Simulation summary

At the HSE level, a Sn atom occupying a Ba lattice site in tetragonal BaTiO₃ (Δμ_i = 0 for all elements, relative to the elemental phases) (remark: the perfect host is probably unstable at 0 K; not checked against measurements) shows a defect formation energy with E_F halfway between the VBM and CBM of 4.57 eV, a stable charge state q at midgap E_F of 1 e, a formation energy in the +2 charge state with the Fermi level at the valence band maximum of 1.47 eV, a formation energy in the +1 charge state with the Fermi level at the valence band maximum of 2.88 eV and a formation energy in the 0 charge state with the Fermi level at the valence band maximum of 4.60 eV.

At the HSE level, a Te atom occupying a C lattice site in 4H-SiC (P6₃mc, no. 186) (Wyckoff 2a site with 4 Si neighbours, mean distance 1.89 Å, chemical potentials set to the elemental phases) (remark: a lower state may be missing; not checked against measurements) shows a defect formation energy with E_F halfway between the VBM and CBM of 6.64 eV, a stable charge state q at midgap E_F of 2 e and a formation energy in the +2 charge state with the Fermi level at the valence band maximum of 3.50 eV.

At the HSE level, H on Ge's site in GeSi3 (P-4m2) (an ordered alloy, with the pure elements as reservoirs) (remark: not checked against measurements) shows a defect formation energy with E_F halfway between the VBM and CBM of 3.38 eV, a stable charge state q at midgap E_F of 0.00 e, a formation energy in the 0 charge state with the Fermi level at the valence band maximum of 3.38 eV and a formation energy in the -1 charge state with the Fermi level at the valence band maximum of 4.01 eV.

According to r2SCAN with HSE06 band edges, Hf on Zr's site in ZrO2 (Pca21) (with the pure elements as reservoirs) (remark: not checked against measurements) has a defect formation energy with E_F halfway between the VBM and CBM of -0.15 eV and a stable charge state q at midgap E_F of 0.00 e.

At the rev-vdW-DF2 with HSE06 band edges level, a Cl interstitial in h-BN (Δμ_i = 0 for all elements, relative to the elemental phases) (remark: a lower state may be missing; not converged with the cell's size; not checked against measurements) shows a defect formation energy with E_F halfway between the VBM and CBM of 2.08 eV and a stable charge state q at midgap E_F of -1 e.

At the r2SCAN with HSE06 band edges level, interstitial Ni in InAl7N8 (Cm) (an ordered alloy, with the pure elements as reservoirs) (remark: a lower state may be missing; not checked against measurements) shows a defect formation energy with E_F halfway between the VBM and CBM of 4.14 eV and a stable charge state q at midgap E_F of 1 e.

According to HSE, a Mg atom occupying a Zr lattice site in ordered Hf₀.₅Zr₀.₅O₂ (P2₁, no. 4) (atomically ordered alloy, each species in equilibrium with its pure elemental phase) (remark: a hybrid suits this metal reservoir poorly; not checked against measurements) has a defect formation energy with E_F halfway between the VBM and CBM of 4.21 eV, a stable charge state q at midgap E_F of -2 e, a formation energy in the 0 charge state with the Fermi level at the valence band maximum of 7.17 eV and a formation energy in the -2 charge state with the Fermi level at the valence band maximum of 9.96 eV.

According to r2SCAN with HSE06 band edges, a C atom occupying a N lattice site in ordered Ga₀.₁₂₅Al₀.₈₇₅N (Cm, no. 8) (ordered alloy, lattice site 2a, coordination shell Al ×3, Ga ×1 at avg. 1.91 Å, best-case growth for forming this defect, Δμ(C) = 0 eV, Δμ(N) = -1.3 eV w.r.t. the pure elements) (remark: not checked against measurements) has a defect formation energy with E_F halfway between the VBM and CBM of 2.68 eV.